Relaxed structures from a DFT study of Zr on Si's site next to interstitial O in SiO2 (P3221)

They can include metastable forms and reference structures, such as a clean host or a free molecule. Learned potentials proposed many of the starting structures, and made any amorphous part.

A periodic cell (O97Si47Zr, charge -2), relaxed in HSE06:
145
Lattice="-12.2981 4.2602 0 -2.4596 -12.7805 0 7.3788 4.2602 10.8321" pbc="T T T"
Si -8.532 -6.275 0.019
Si -13.492 -6.201 0.101
Si -11.071 -2.067 0.06
Si -8.514 2.316 0.091
O -4.721 -1.385 0.47
O -4.655 -10.249 0.673
O -7.095 -6.067 0.702
O -2.209 -6.042 0.672
O -12.039 -5.941 0.733
O -12.067 2.432 0.662
O -9.682 -1.735 0.778
O -7.057 2.514 0.75
O -7.132 -2.3 1.004
O -9.574 -6.768 1.14
O -4.645 -6.833 1.111
O -12.082 -2.734 1.132
O -2.311 -2.34 1.081
O -4.605 1.694 1.136
O -9.543 1.824 1.244
O -2.208 -10.91 1.276
Si -3.8 -2.032 1.613
Si -6.055 -6.554 1.835
Si -1.186 -6.582 1.803
Si -10.996 -6.489 1.831
Si -8.525 -2.218 1.78
Si -6.034 1.937 1.834
Si -11.023 2.027 1.815
Si -3.689 -10.716 1.878
O -4.5 -3.4 2.063
O -8.928 -3.647 2.428
O -11.525 -7.861 2.475
O -6.572 -7.915 2.519
O -1.779 -7.901 2.496
O 0.809 -3.604 2.502
O -6.557 0.562 2.483
O -1.742 0.679 2.518
O -0.956 -5.446 2.92
O -3.668 -1.059 2.902
O 1.298 -1.069 2.936
O -3.676 -9.601 3.043
O -10.856 -5.362 2.969
O -5.89 -5.415 2.954
O -8.444 -1.163 3.003
O -5.899 3.01 3.022
Si -4.903 -4.213 3.391
Si -9.868 -4.258 3.597
Si -0.104 -4.286 3.63
Si -2.703 0.002 3.63
Si -10.01 4.269 3.602
Si -7.526 -8.554 3.658
Si -2.699 -8.487 3.686
Si -7.469 -0.066 3.652
O -3.495 -4.759 3.961
O -8.591 -7.474 4.183
O -10.782 -3.099 4.246
O -1.062 -3.189 4.314
O -8.374 1.07 4.348
O -3.626 1.112 4.338
O 1.378 1.143 4.275
O -3.576 -7.329 4.352
O -5.756 -3.25 4.36
O -8.965 -4.927 4.736
O -1.787 -0.721 4.743
O -9.066 3.579 4.71
O -1.728 -9.159 4.779
O 0.874 -4.878 4.762
O -6.515 -0.753 4.751
O -4.144 3.633 4.847
Si -3.365 -5.902 5.128
Si -8.507 -6.353 5.372
Si 1.417 -6.245 5.408
Si -1.207 -2.049 5.443
Si -8.539 2.246 5.434
Si 1.26 2.256 5.436
Si -5.978 -2.101 5.454
Si -3.674 2.238 5.503
O -1.896 -5.943 5.82
O -7.055 -6.302 5.933
O -9.423 -1.703 6.035
O -4.527 -5.514 6.1
O 0.24 -1.735 6.08
O -2.211 2.408 6.121
O -7.125 2.536 6.139
O 2.703 2.517 6.088
O -4.587 -1.761 6.179
O 0.25 1.697 6.544
O -7.136 6.011 6.501
O 0.442 -6.728 6.587
O -7.028 -2.571 6.584
O -2.174 -2.547 6.638
O 2.708 -2.458 6.569
O -4.7 1.758 6.652
Si -1.079 -6.498 7.112
Si -8.483 -2.297 7.204
Si 1.268 -2.195 7.236
Si 3.751 1.999 7.199
Zr -5.594 -6.764 7.273
Si -3.605 -2.283 7.343
Si -1.176 1.924 7.266
Si -6.159 1.955 7.297
O -1.497 4.98 7.439
O -1.554 -7.848 7.793
O -9.08 -3.677 7.76
O -6.675 0.508 7.8
O -1.671 0.486 7.822
O 0.813 -3.579 7.911
O 3.252 0.613 7.855
O -4.315 4.504 7.92
O -4.127 -3.595 8.078
O -1.083 -5.329 8.249
O 3.853 -5.511 8.437
O 1.331 -1.057 8.374
O 3.849 3.098 8.373
O -3.535 -1.152 8.487
O -1.035 2.874 8.527
O -6.213 2.906 8.596
O -5.905 -5.454 8.721
Si -0.444 4.445 8.669
Si 2.339 -8.537 8.969
Si -0.165 -4.257 8.999
Si -7.556 -0.047 9.032
Si 2.295 0.062 9.032
Si -2.567 -0.009 9.058
Si -5.231 4.097 9.12
Si -5.043 -4.234 9.245
O 1.454 -7.381 9.648
O 3.81 -3.144 9.638
O 1.426 1.251 9.648
O -1.082 -3.119 9.68
O -3.476 1.166 9.67
O -6.127 5.312 9.713
O -6.033 -3.09 9.824
O -1.128 5.511 9.759
O 0.637 3.834 9.949
O 5.795 3.639 10.08
O 0.733 -4.93 10.161
O -6.619 -0.581 10.231
O -1.629 -0.609 10.227
O 3.201 -0.648 10.17
O -4.049 -4.731 10.426
O -4.356 3.553 10.376
Si 1.199 2.536 10.633
Si 1.297 -6.289 10.812
Si 3.737 -2.025 10.804
Si 6.177 2.245 10.789

A periodic cell (O97Si47Zr, charge -1, net moment 1 μB), relaxed in HSE06:
145
Lattice="-12.2981 4.2602 0 -2.4596 -12.7805 0 7.3788 4.2602 10.8321" pbc="T T T"
Si -13.527 -6.107 0.102
Si -8.447 2.243 0.065
O -4.566 -10.223 0.618
O -12.008 -5.965 0.63
O -9.569 -1.789 0.626
O -4.596 -1.806 0.643
O -11.969 2.485 0.643
O -7.109 -6.021 0.658
O -2.21 -6.015 0.668
O -6.965 2.399 0.677
O -9.569 -6.767 1.135
O -4.661 -6.779 1.134
O -12.042 -2.482 1.127
O -7.087 -2.483 1.115
O -2.13 -2.5 1.156
O -9.476 1.697 1.199
O -4.505 1.699 1.181
O -2.122 -10.789 1.381
Si -11.016 -6.5 1.785
Si -6.098 -6.515 1.813
Si -1.186 -6.516 1.804
Si -8.54 -2.262 1.771
Si -3.581 -2.259 1.81
Si -5.971 1.892 1.815
Si -10.945 1.974 1.785
Si -3.644 -10.667 1.865
O -9.025 -3.647 2.425
O -6.503 0.505 2.437
O -11.488 0.593 2.412
O -1.704 0.708 2.435
O -11.55 -7.863 2.451
O -6.629 -7.881 2.476
O -1.715 -7.88 2.479
O -4.108 -3.612 2.496
O -10.917 -5.378 2.942
O -5.989 -5.365 2.933
O 1.402 -1.165 2.949
O -8.472 -1.14 2.929
O -3.502 -1.114 2.943
O -3.685 -9.561 3.035
O -1.076 -5.398 2.961
O -5.926 2.987 2.981
Si -7.556 -8.571 3.607
Si -2.653 -8.484 3.65
Si -9.927 -4.292 3.598
Si -0.113 -4.272 3.584
Si -5.069 -4.246 3.63
Si -7.515 -0.02 3.577
Si -2.582 0.029 3.602
Si -9.989 4.252 3.606
O -8.661 -7.533 4.15
O -1.021 -3.114 4.23
O -8.419 1.166 4.184
O -3.552 -7.343 4.316
O -10.819 -3.148 4.296
O -6.02 -3.113 4.275
O -3.524 1.109 4.327
O 1.358 1.099 4.283
O -8.969 -4.975 4.69
O 0.834 -4.9 4.727
O -1.558 -0.59 4.681
O -1.694 -9.167 4.753
O -4.147 -4.863 4.789
O -6.64 -0.624 4.78
O -9.044 3.629 4.758
O -4.147 3.611 4.761
Si -8.515 -6.403 5.308
Si 1.354 -6.258 5.416
Si -6.062 -1.976 5.421
Si -1.072 -1.964 5.356
Si -8.508 2.246 5.381
Si 1.292 2.245 5.415
Si -3.67 -6.234 5.485
Si -3.63 2.263 5.455
O -6.989 -6.429 5.735
O 0.376 -1.756 6.022
O -4.582 -1.669 5.971
O -2.188 -5.997 6.089
O -9.511 -1.703 6.089
O -7.07 2.481 6.058
O -2.18 2.528 6.105
O 2.749 2.489 6.054
O 0.302 -6.738 6.538
O 2.791 -2.55 6.533
O -2.093 -2.392 6.512
O -7.067 6.023 6.525
O -4.664 -6.719 6.634
O -7.039 -2.431 6.627
O -4.634 1.757 6.615
O 0.285 1.766 6.579
Si -3.574 -2.226 7.112
Si -6.209 -6.632 7.223
Si -1.149 -6.511 7.202
Si 1.351 -2.276 7.197
Si -6.101 1.964 7.244
Si -1.158 2.023 7.243
Si 3.792 2.002 7.188
Si -8.511 -2.218 7.252
O -4.083 -3.635 7.631
O -4.415 4.679 7.601
O -1.639 -7.907 7.836
O 3.221 -7.859 7.834
O -6.774 -5.15 7.76
O -6.626 0.56 7.837
O 0.807 -3.637 7.861
O -1.677 0.641 7.878
O 3.28 0.627 7.858
O -3.533 -1.154 8.327
O 1.433 -1.15 8.348
O 3.869 3.118 8.349
O -1.05 -5.41 8.373
O -1.045 3.13 8.408
O 3.831 -5.402 8.454
O -6.105 2.996 8.483
O -3.215 6.358 8.917
Si 2.358 -8.54 9.004
Zr -5.293 -4.396 8.963
Si -0.122 -4.274 9.022
Si -2.618 -0.025 9.007
Si 2.336 0.007 9.007
Si -5.113 4.19 8.96
Si -0.085 4.267 9.027
Si -7.548 0.037 9.054
O 3.792 -3.055 9.619
O 1.379 1.133 9.642
O 1.434 -7.413 9.689
O -1.054 -3.14 9.672
O -3.571 1.079 9.679
O -6.002 5.329 9.684
O -0.963 5.395 9.727
O -6.311 -2.959 9.812
O -4.106 3.6 10.085
O 0.884 3.634 10.15
O 5.758 3.591 10.141
O 0.8 -4.915 10.18
O -1.676 -0.65 10.155
O 3.228 -0.589 10.209
O -6.635 -0.439 10.299
O -3.992 -4.851 10.383
Si 1.361 -6.278 10.825
Si -1.169 -2.021 10.823
Si 3.73 -1.987 10.826
Si -3.64 2.239 10.796
Si 1.334 2.245 10.81
Si 6.262 2.214 10.811

A periodic cell (O97Si47Zr, charge +1, net moment 1 μB), relaxed in HSE06:
145
Lattice="-12.2981 4.2602 0 -2.4596 -12.7805 0 7.3788 4.2602 10.8321" pbc="T T T"
Si -3.62 -6.145 0.028
Si -11.045 -2.082 0.003
Si -6.097 -2 0.012
Si -8.515 2.06 0.142
Si -13.506 -6.008 0.154
O -9.569 -1.85 0.602
O -4.622 -1.786 0.623
O -7.041 2.415 0.621
O -4.591 -10.186 0.669
O -7.128 -5.986 0.674
O -2.169 -5.959 0.7
O -11.994 -5.885 0.674
O -11.949 2.336 0.672
O -4.569 1.627 0.997
O -9.588 -6.79 1.125
O -2.163 -2.558 1.113
O -4.638 -6.666 1.16
O -12.034 -2.546 1.189
O -7.087 -2.484 1.188
O -9.487 1.612 1.318
O -2.127 -10.756 1.376
Si -5.974 1.896 1.731
Si -11.016 -6.499 1.805
Si -6.09 -6.453 1.815
Si -1.185 -6.537 1.843
Si -8.565 -2.271 1.786
Si -3.602 -2.266 1.778
Si -3.647 -10.671 1.882
Si -10.979 1.91 1.884
O -11.593 -7.879 2.402
O -6.542 -7.861 2.449
O -6.555 0.552 2.403
O -1.678 0.671 2.392
O -1.753 -7.915 2.454
O -9.04 -3.641 2.477
O -4.132 -3.606 2.496
O -11.477 0.531 2.526
O -8.547 -1.095 2.892
O -3.502 -1.118 2.905
O -5.852 3.022 2.859
O -1.066 -5.466 3.046
O -10.888 -5.433 3.006
O -6.044 -5.321 2.971
O 1.373 -1.171 2.979
O -3.688 -9.61 3.09
Si -7.489 -8.562 3.541
Si -7.603 0.039 3.523
Si -9.944 -4.298 3.634
Si -5.072 -4.231 3.645
Si -2.576 0.021 3.561
Si -10.016 4.273 3.599
Si -2.657 -8.508 3.656
Si -0.125 -4.328 3.679
O -8.56 -7.491 4.099
O -8.49 1.23 4.129
O -3.517 1.138 4.237
O -3.552 -7.347 4.296
O -10.868 -3.179 4.325
O -1.027 -3.146 4.284
O 1.349 1.137 4.268
O -5.96 -3.066 4.351
O -1.577 -0.597 4.662
O -1.694 -9.142 4.784
O -8.976 -4.95 4.753
O -4.175 -4.895 4.8
O 0.816 -4.937 4.843
O -6.784 -0.584 4.766
O -4.14 3.635 4.753
O -9.049 3.687 4.754
Si -8.547 -6.409 5.288
Si -1.084 -1.954 5.364
Si -5.999 -1.825 5.366
Si -8.535 2.286 5.353
Si -3.614 2.255 5.4
Si 1.287 2.258 5.426
Si -3.632 -6.254 5.465
Si 1.305 -6.328 5.473
O -7.047 -6.316 5.867
O -4.552 -1.321 5.855
O -7.073 2.472 5.997
O -2.177 -5.997 6.102
O 0.343 -1.711 6.057
O -2.17 2.502 6.064
O 2.746 2.517 6.064
O -9.526 -1.86 6.151
O 2.778 -2.515 6.511
O -2.151 -2.373 6.494
O -4.632 1.753 6.55
O -7.087 5.907 6.458
O -4.616 -6.805 6.628
O 0.284 -6.813 6.612
O 0.288 1.757 6.59
O -6.918 -2.334 6.699
Si -3.635 -2.06 6.988
Si -6.147 -6.808 7.118
Si -1.169 -6.513 7.247
O -4.458 -3.413 7.234
Si 1.352 -2.225 7.205
Si -6.093 1.977 7.178
Si -1.174 1.99 7.223
Si 3.822 2.044 7.163
Si -8.462 -2.117 7.293
O -6.608 0.595 7.835
O -4.141 4.571 7.753
O -1.711 -7.875 7.908
O 0.813 -3.591 7.865
O -1.722 0.616 7.857
O -8.568 -3.589 8.018
O 3.289 0.762 7.956
Zr -6.06 -3.825 8.228
O 4.1 3.274 8.178
O -6.382 -5.716 8.279
O -3.582 -1.168 8.329
O -1.047 -5.38 8.379
O 1.481 -1.1 8.351
O -6.092 3.04 8.392
O -1.098 3.101 8.392
O 3.827 -5.282 8.45
Si 2.558 -8.506 9.013
Si -0.112 -4.239 9.015
Si -2.653 -0.03 9.006
Si 2.329 0.075 9.047
Si -5.088 4.139 8.997
Si -0.176 4.239 9.039
Si -7.533 0.15 9.079
O -4.18 -4.686 9.286
O 1.648 -7.311 9.569
O 3.82 -2.943 9.635
O -5.96 5.343 9.616
O -1.06 -3.13 9.683
O -3.623 1.067 9.669
O 1.313 1.162 9.665
O -1.149 5.355 9.709
O -6.258 -2.86 9.837
O 0.824 -4.888 10.156
O -1.717 -0.649 10.159
O 3.245 -0.49 10.249
O -4.176 3.559 10.188
O 5.835 3.57 10.192
O 0.761 3.652 10.214
O -6.634 -0.368 10.315
O -4.399 -5.012 10.527
Si 1.396 -6.254 10.771
Si -1.181 -2.007 10.83
Si 6.282 2.149 10.824

A periodic cell (O97Si47Zr, charge +2, net moment 2 μB), relaxed in HSE06:
145
Lattice="-12.2981 4.2602 0 -2.4596 -12.7805 0 7.3788 4.2602 10.8321" pbc="T T T"
Si -8.495 -6.236 0.002
Si -6.084 -2.04 0.004
Si -13.498 -6.132 0.102
Si -8.427 1.918 0.159
O -11.977 -5.972 0.6
O -2.129 -5.988 0.626
O -9.534 -1.807 0.568
O -4.615 -1.811 0.614
O -11.986 2.428 0.64
O -4.541 -10.262 0.663
O -7.083 -5.951 0.703
O -7.013 2.382 0.661
O -9.55 -6.8 1.093
O -11.988 -2.525 1.145
O -2.164 -2.547 1.107
O -4.534 1.695 1.107
O -4.596 -6.655 1.163
O -7.077 -2.499 1.185
O -9.554 1.74 1.216
O -2.098 -10.835 1.357
Si -10.984 -6.502 1.765
Si -6.043 -6.454 1.827
Si -1.148 -6.538 1.784
Si -3.603 -2.272 1.783
Si -8.554 -2.247 1.768
Si -5.937 1.955 1.833
Si -3.604 -10.706 1.902
Si -11.04 1.988 1.857
O -11.548 -7.892 2.361
O -6.505 -7.87 2.437
O -1.682 -7.926 2.403
O 0.789 -3.661 2.485
O -9.057 -3.594 2.48
O -4.115 -3.615 2.51
O -6.514 0.604 2.48
O -1.637 0.664 2.489
O -8.524 -1.043 2.849
O -3.517 -1.109 2.892
O -5.898 3.138 2.909
O -10.865 -5.428 2.956
O -6.006 -5.355 3.012
O -1.073 -5.442 2.969
O 1.364 -1.119 2.961
O -3.638 -9.581 3.05
Si -7.601 0.063 3.549
Si -7.434 -8.501 3.585
Si -2.612 -8.471 3.608
Si -9.974 -4.265 3.616
Si -0.169 -4.29 3.621
Si -2.606 0.01 3.601
Si -10.001 4.314 3.568
Si -5.066 -4.223 3.656
O -8.504 1.263 4.109
O -8.356 -7.347 4.226
O -3.473 -7.253 4.199
O -1.101 -3.142 4.244
O -3.574 1.132 4.232
O 1.37 1.203 4.195
O -10.955 -3.169 4.272
O -5.997 -3.056 4.302
O -9.053 3.727 4.735
O -1.698 -9.095 4.781
O -9.017 -4.86 4.781
O 0.769 -4.904 4.783
O -6.817 -0.58 4.802
O -1.707 -0.642 4.767
O -4.088 3.644 4.764
O -4.203 -4.847 4.867
Si -8.562 2.318 5.338
Si -8.509 -6.26 5.395
Si 1.237 -6.3 5.405
Si -3.634 -6.244 5.432
Si -1.212 -2.031 5.409
Si -6.067 -1.86 5.362
Si -3.625 2.24 5.406
Si 1.291 2.29 5.384
O -4.642 -1.447 5.958
O -7.108 2.485 6.005
O 2.75 2.536 6.023
O -9.586 -1.831 6.063
O 0.208 -1.791 6.118
O -2.172 2.447 6.055
O -7.098 -5.969 6.176
O -2.228 -5.968 6.165
O -4.654 -6.917 6.496
O -2.29 -2.556 6.496
O 2.718 -2.489 6.456
O 0.305 1.74 6.538
O -4.66 1.759 6.546
O -7.088 5.975 6.494
O 0.257 -6.765 6.588
O -7.037 -2.414 6.635
Si -3.725 -2.167 7.096
Si -6.088 -6.785 7.19
Si 1.308 -2.258 7.195
Si -8.567 -2.119 7.223
Si -1.152 1.941 7.188
Si -6.123 1.969 7.174
Si 3.779 2.04 7.152
Si -1.178 -6.493 7.263
O -4.592 -3.46 7.539
O -4.226 4.604 7.696
O -6.638 0.575 7.806
O -1.674 0.566 7.838
O -1.68 -7.883 7.9
O 0.87 -3.664 7.858
O 3.246 0.725 7.891
O -8.707 -3.595 7.971
Zr -6.371 -3.927 8.164
O 3.973 3.252 8.215
O 1.446 -1.139 8.346
O -1.045 -5.385 8.433
O 3.779 -5.31 8.396
O -3.54 -1.204 8.372
O -6.113 3.019 8.402
O -1.069 3.065 8.354
O -6.013 -5.793 8.471
Si 2.438 -8.515 9.015
Si -0.055 -4.252 9.031
Si -2.612 -0.041 9.001
Si 2.319 0.035 9.013
Si -7.549 0.09 9.043
Si -5.114 4.136 8.975
Si -0.13 4.178 9
O 1.554 -7.331 9.616
O 3.817 -3.021 9.647
O -3.572 1.084 9.631
O -5.965 5.35 9.606
O -3.303 -4.166 9.715
O -0.958 -3.088 9.674
O 1.323 1.126 9.657
O -1.109 5.313 9.684
O -6.243 -3.062 9.839
O -4.143 3.579 10.131
O 5.814 3.572 10.127
O 0.855 -4.887 10.198
O -1.676 -0.625 10.176
O -6.632 -0.522 10.218
O 3.27 -0.532 10.186
O 0.777 3.619 10.203
O -4.057 -4.902 10.283
Si 1.408 -6.254 10.822
Si 3.782 -1.914 10.828
Si -3.626 2.202 10.789
Si 6.253 2.164 10.801

A periodic cell (O97Si47Zr), relaxed in HSE06:
145
Lattice="-12.2981 4.2602 0 -2.4596 -12.7805 0 7.3788 4.2602 10.8321" pbc="T T T"
Si -13.522 -6.002 0.089
Si -8.542 2.023 0.163
O -4.59 -10.191 0.619
O -12.005 -5.9 0.628
O -9.578 -1.811 0.605
O -4.626 -1.771 0.612
O -11.962 2.389 0.624
O -2.211 -5.987 0.674
O -7.124 -5.941 0.676
O -7.067 2.295 0.684
O -9.572 -6.741 1.118
O -4.668 -6.726 1.132
O -7.094 -2.486 1.13
O -2.162 -2.549 1.084
O -4.551 1.711 1.118
O -12.051 -2.485 1.174
O -2.13 -10.767 1.322
O -9.554 1.458 1.265
Si -3.647 -10.668 1.834
Si -11.015 -6.464 1.774
Si -6.106 -6.465 1.809
Si -1.212 -6.528 1.821
Si -8.554 -2.257 1.766
Si -3.599 -2.263 1.758
Si -11.009 1.894 1.833
Si -5.987 1.891 1.809
O -6.619 -7.854 2.442
O -1.738 -7.92 2.438
O -11.567 -7.832 2.415
O -9.033 -3.631 2.444
O -1.685 0.683 2.365
O 0.701 -3.697 2.493
O -4.133 -3.609 2.458
O -6.481 0.522 2.488
O 1.421 -1.176 2.911
O -8.506 -1.102 2.889
O -3.485 -1.124 2.892
O -5.949 3.055 2.911
O -3.687 -9.601 3.039
O -1.131 -5.46 3.033
O -10.916 -5.37 2.956
O -6.009 -5.351 2.971
Si -2.567 0.024 3.54
Si -7.542 -8.545 3.566
Si -2.655 -8.513 3.63
Si -9.951 -4.262 3.606
Si -5.062 -4.226 3.625
Si -7.562 0.004 3.571
Si -9.997 4.267 3.569
Si -0.194 -4.32 3.671
O -8.468 1.205 4.142
O -8.578 -7.472 4.173
O -3.51 1.127 4.237
O -3.54 -7.35 4.281
O -1.103 -3.158 4.305
O -10.851 -3.126 4.297
O -5.972 -3.077 4.298
O 1.337 1.1 4.253
O -1.542 -0.584 4.624
O -9 -4.928 4.722
O -4.149 3.628 4.733
O -9.035 3.672 4.721
O -1.702 -9.172 4.751
O -4.132 -4.874 4.767
O 0.784 -4.912 4.808
O -6.754 -0.613 4.805
Si -8.556 -6.349 5.329
Si -8.515 2.284 5.345
Si -3.615 -6.237 5.437
Si -6.058 -1.917 5.417
Si -1.084 -1.937 5.357
Si 1.276 2.23 5.402
Si -3.621 2.254 5.388
Si 1.345 -6.275 5.458
O -7.056 -6.243 5.89
O -4.585 -1.457 5.896
O 0.377 -1.742 5.998
O -7.054 2.493 5.985
O -2.176 2.521 6.046
O 2.729 2.484 6.048
O -2.155 -5.997 6.072
O -9.504 -1.751 6.115
O 2.806 -2.486 6.522
O -2.111 -2.272 6.538
O -4.628 1.745 6.543
O -7.091 6.004 6.521
O -4.608 -6.772 6.597
O 0.314 -6.79 6.587
O 0.269 1.741 6.565
O -6.986 -2.423 6.651
Si -3.622 -2.092 7.034
Si -6.135 -6.725 7.123
Si -1.137 -6.493 7.219
Si 1.359 -2.236 7.181
Si -6.091 1.975 7.173
Si -1.183 2.009 7.206
Si 3.771 2.021 7.189
Si -8.467 -2.208 7.27
O -4.258 -3.512 7.371
O -4.151 4.633 7.719
O 0.847 -3.614 7.836
O -6.633 0.603 7.816
O -1.683 -7.853 7.885
O -8.935 -3.623 7.88
O -1.744 0.649 7.854
O 3.271 0.66 7.88
O -6.264 -5.678 8.323
O -1.032 -5.349 8.341
O -3.601 -1.142 8.347
O 1.417 -1.113 8.337
O 3.895 3.168 8.315
O -6.067 3.049 8.377
O -1.083 3.133 8.357
O 3.847 -5.366 8.451
Zr -5.193 -4.182 8.927
Si 2.398 -8.521 9.002
Si -0.095 -4.223 8.997
Si -2.668 -0.004 9.005
Si 2.309 0.042 9.013
Si -7.558 0.101 9.042
Si -5.081 4.176 8.963
Si -0.162 4.272 9.011
O -0.985 -3.055 9.641
O 3.783 -2.989 9.599
O 1.343 1.181 9.62
O -5.968 5.366 9.587
O 1.475 -7.375 9.652
O -6.273 -2.813 9.74
O -3.628 1.1 9.673
O -1.137 5.394 9.663
O -3.384 -4.368 9.806
O 0.799 -4.885 10.163
O -1.715 -0.609 10.153
O 3.205 -0.538 10.222
O -4.16 3.603 10.156
O 5.768 3.592 10.154
O 0.76 3.665 10.188
O -6.642 -0.337 10.304
O -4.338 -5.028 10.705
Si 1.355 -6.251 10.797
Si -1.168 -1.97 10.813
Si 3.723 -1.938 10.826
Si -3.67 2.225 10.825
Si 6.259 2.191 10.778
Si 1.291 2.272 10.807

A periodic cell (O97Si47Zr), relaxed in HSE06:
145
Lattice="-12.2981 4.2602 0 -2.4596 -12.7805 0 7.3788 4.2602 10.8321" pbc="T T T"
Si -8.559 -6.273 0.002
Si -3.661 -6.231 0.007
Si -1.141 -2.077 0.004
Si -13.543 -6.066 0.102
Si -8.435 2.244 0.08
O -4.566 -10.21 0.622
O -12.009 -5.974 0.59
O -9.576 -1.791 0.605
O -7.119 -6.014 0.667
O -2.218 -5.998 0.678
O -4.647 -1.776 0.655
O -6.952 2.334 0.677
O -12.038 2.429 0.753
O -4.666 -6.775 1.148
O -2.202 -2.566 1.115
O -12.053 -2.483 1.127
O -7.112 -2.517 1.131
O -9.582 -6.742 1.156
O -9.499 1.741 1.188
O -4.492 1.667 1.176
O -2.123 -10.784 1.371
Si -11.044 -6.494 1.778
Si -6.108 -6.518 1.816
Si -1.192 -6.504 1.812
Si -8.567 -2.264 1.768
Si -3.622 -2.263 1.801
Si -5.953 1.845 1.823
Si -10.953 1.955 1.842
Si -3.645 -10.666 1.865
O -11.579 -7.855 2.444
O -9.087 -3.639 2.419
O -1.696 0.701 2.421
O -6.638 -7.891 2.472
O -1.725 -7.869 2.481
O -4.156 -3.61 2.498
O -11.41 0.549 2.478
O -6.489 0.475 2.47
O -11.001 -5.356 2.923
O -8.497 -1.137 2.92
O -3.495 -1.12 2.933
O -3.68 -9.568 3.044
O -6.012 -5.389 2.961
O -1.062 -5.395 2.978
O 1.399 -1.173 2.992
O -5.918 2.96 2.975
Si -7.568 -8.587 3.589
Si -10.021 -4.261 3.571
Si -5.099 -4.251 3.634
Si -0.096 -4.279 3.619
Si -7.541 -0.029 3.587
Si -2.584 0.033 3.586
Si -9.997 4.261 3.621
Si -2.649 -8.489 3.652
O -8.68 -7.545 4.128
O -1.004 -3.088 4.205
O -8.442 1.171 4.171
O -3.557 -7.351 4.327
O -10.893 -3.118 4.283
O -6.05 -3.131 4.297
O -3.531 1.135 4.283
O 1.351 1.107 4.3
O -9.08 -4.968 4.672
O -1.573 -0.57 4.686
O -1.692 -9.157 4.763
O -4.171 -4.87 4.798
O 0.798 -4.893 4.813
O -6.703 -0.642 4.813
O -9.032 3.648 4.762
O -4.173 3.643 4.789
Si -8.635 -6.392 5.251
Si -1.067 -1.947 5.342
Si -6.08 -1.982 5.432
Si -8.524 2.248 5.374
Si -3.639 2.262 5.434
Si 1.28 2.252 5.431
Si 1.327 -6.271 5.452
Si -3.643 -6.227 5.47
O -7.083 -6.301 5.688
O -4.591 -1.654 5.952
O 0.37 -1.739 6.029
O -7.074 2.47 6.034
O -2.197 -5.997 6.124
O -9.517 -1.778 6.111
O -2.195 2.538 6.089
O 2.738 2.494 6.075
O 2.78 -2.539 6.535
O -2.095 -2.398 6.485
O -7.088 5.999 6.519
O 0.291 -6.772 6.58
O -4.675 -6.732 6.626
O -4.639 1.743 6.59
O 0.268 1.785 6.594
O -7.017 -2.469 6.662
Si -6.24 -6.764 6.965
Si -3.573 -2.219 7.075
Si -1.155 -6.521 7.24
Si 1.341 -2.265 7.205
Si -6.107 1.958 7.217
Si -1.185 2.03 7.241
Si 3.773 1.999 7.208
Si -8.497 -2.24 7.276
O -4.094 -3.648 7.566
O -4.3 4.664 7.637
O -6.633 0.573 7.845
O -1.672 -7.907 7.871
O -8.978 -3.647 7.885
O 0.794 -3.626 7.876
O -1.711 0.646 7.867
O 3.273 0.629 7.883
O -6.623 -5.515 8.011
O -3.536 -1.186 8.324
O -1.061 -5.405 8.394
O 1.42 -1.141 8.359
O -6.094 3.031 8.424
O -1.104 3.148 8.401
O 3.894 3.123 8.355
O 3.826 -5.394 8.451
Si 2.384 -8.548 9.029
Zr -5.185 -4.284 9.042
Si -0.128 -4.267 9.038
Si -2.634 -0.035 9.001
Si 2.313 0.017 9.025
Si -5.108 4.184 8.968
Si -0.148 4.276 9.042
Si -7.57 0.06 9.054
O -3.491 6.626 9.158
O 3.778 -3.028 9.617
O 1.357 1.159 9.637
O 1.464 -7.398 9.674
O -1.073 -3.146 9.694
O -3.6 1.06 9.675
O -5.984 5.341 9.656
O -1.04 5.438 9.695
O -6.309 -2.91 9.784
O -1.687 -0.649 10.149
O -4.109 3.59 10.081
O 0.791 -4.916 10.194
O 3.2 -0.571 10.236
O 0.784 3.641 10.194
O 5.764 3.577 10.178
O -6.658 -0.406 10.307
O -3.91 -4.81 10.402
Si 1.366 -6.278 10.826
Si -3.65 2.221 10.793
Si 1.287 2.251 10.823
